DFT results

[HSE06 on r2SCAN geometries] amorphous phase of InGaZnO₄ (270 K/ps quench), O atom (bonded to 1 In and 2 Ga; to 1 In, 2 Ga and 1 Zn without the defect; 2.92 Å from the defect) at interstitial H (charge -1; as H on metal; nearest metals Zn at 1.6 Å, Ga at 2.4 Å, Ga at 2.6 Å, Zn at 3.3 Å and Zn at 3.4 Å) (remark: such values missed their lab check; a learned potential made the glass; usually not the lowest form at this charge; includes a lasting rearrangement of the glass): quadrupole coupling C_Q of ¹⁷O = 5.93 MHz